monoclinic KTiO(NO$_3$)$_3$ (P2$_1$) | r2SCAN+rVV10 | static dielectric constant ε$_0$: 6.8
tetragonal Ta$_2$W$_3$Sb$_2$ (I4/mmm), spin-orbit: if heavy | the Boltzmann equation for a metal (r2SCAN, scaled by Ziman's formula, with PBEsol's spin-orbit correction) | phonon-limited resistivity at 77 K from the Ziman formula (r2SCAN, including any spin-orbit correction): 9.70 μΩ cm
orthorhombic TiNF (Pmmn) | r2SCAN+rVV10 | enthalpy of formation: -2.52 eV/atom
orthorhombic LiSr$_2$Ge$_3$ (Fddd) | r2SCAN+rVV10, from the Fermi surface | average plasma frequency: 0.81 eV